Pd2AuGa2 [P4/mbm] by PET-OMat-S (machine-learned potential) => formation energy -0.48 eV atom⁻¹
zinc-blende BN, lead atom occupying a boron lattice site (PbB), 1 in 27 by LDA (remark: doubtful) => net μ<sub>spin</sub> per cell 0.438 μB, highest spin moment of any atom 0.071 μB
(11-20)-oriented CdNa<sub>4</sub>As<sub>2</sub> surface [R-3m, #166], 7.7 Å film by HISS => calculated VBM–CBM gap 0.97 eV
(11-20)-oriented Ni<sub>2</sub>RuW<sub>2</sub>Si<sub>4</sub> surface [P3m1, #156], 7.8 Å film by HSE06 => calculated VBM–CBM gap 0.00 eV
W2Ru5Co [Amm2], Zr substituting for W (site 1 of 2), 1 in 8 by PBEsol => substitution energy 0.06 eV
BiLaO<sub>2</sub>I<sub>2</sub> [P4mm, #99] by HSE06+D3 => calculated VBM–CBM gap 2.37 eV
Ga3AlP4 [I212121], Ge substituting for Al, 1 in 4 by PBEsol+D3 (remark: doubtful: it includes the strain energy of another functional's geometry) => substitution energy 1.73 eV
(11-20)-oriented FeRbO<sub>6</sub>I surface [P312, #149], 5.0 Å film by r²SCAN+rVV10 => highest spin moment of any atom 2.801 μB
KCuCl2, (11-20) film, about 10 Å thick (on the ordered crystal's own axes), with Rb for the outermost K by vdW-DF2 => VBM depth below vacuum 5.53 eV
beta-TaNO [P2<sub>1</sub>/c, #14], indium atom occupying a tantalum lattice site (InTa), 1 in 8 by LDA (remark: doubtful: the moment doesn't fit the electron count, so bands are partly filled on this k-mesh) => net μ<sub>spin</sub> per cell 1.66 μB, highest spin moment of any atom 0.362 μB
(0001)-oriented AlZn<sub>4</sub> surface [R-3m, #166], 10.9 Å film by HSE06 => work function φ 4.26 eV
(11-20)-oriented Y<sub>2</sub>PTe surface [P6<sub>3</sub>/mmc, #194], 10.1 Å film by LDA (remark: doubtful: it includes the strain energy of another functional's geometry) => surface energy per unit area 1.30 J m-2
Cd2Zn8Se7STe2 [C2] by PBEsol => volume per atom 24.2 Å³/atom
AgTlI2 [I4/mcm] by r2SCAN => calculated smallest direct gap 1.917 eV
CsAsH2 [Cm] by r2SCAN => formation energy -0.32 eV atom⁻¹
SrNaAs [F-43m, #216] by rVV10 => calculated smallest direct gap 1.342 eV
(110)-oriented AlGaSb<sub>2</sub> surface [I-42d, #122], 4.3 Å film by MS0 => electron affinity (EA) 3.76 eV
Cd3ZnS3Te [Cm], (010) surface, 10.3 Å film by HISS => VBM depth below vacuum 6.51 eV
Y3NiGa3Si2 [P-62m], (10-10) surface, 17.6 Å film by PBEsol => work function φ 3.10 eV
Bi<sub>3</sub>Yb<sub>4</sub> [I-43d, #220], neutral carbon interstitial defect (C<sub>i</sub>), 28-atom cell, Yb-rich by HSE06 (remark: doubtful: it includes the strain energy of another functional's geometry) => formation energy E<sub>f</sub> 3.98 eV
YAcNa<sub>2</sub>S<sub>4</sub> [P2/m, #10], arsenic atom occupying a sulfur lattice site (AsS) (next to 2 Ac, 3 Na and 1 Y), 1 in 16 by HSE06 => calculated largest energy gap near the Fermi level 1.376 eV, calculated energy gap between occupied and unoccupied states 0.800 eV, net μ<sub>spin</sub> per cell 1 μB
Cu<sub>3</sub>Ag<sub>5</sub> [Cm, #8], neutral copper monovacancy (VCu) (next to 8 Ag and 4 Cu), 32-atom cell by AM05 => average DOS within approximately ±0.4 eV of the Fermi level 0.285 states/eV per atom
(110)-oriented Al<sub>3</sub>NiRh<sub>2</sub> surface [P4/mmm, #123], 8.4 Å film by PET-MAD-S 1.6 (machine-learned potential) => surface energy per unit area 1.90 J m-2
Co<sub>4</sub>Au<sub>3</sub>NaO<sub>8</sub> [Imm2, #44] by HSE06 => volumetric mass density 9.310 g/cc, average nearest-neighbor distance 1.945 Å, unit-cell parameter a 2.889 Å, cell length b 24.13 Å, c 5.002 Å, Au–neighbour distance averaged over the 2 closest atoms 2.064 Å